{"compound": "Ga4InN5", "space_group": "R-3m", "method": "r²SCAN", "mean electron effective mass [m_e]": 0.24}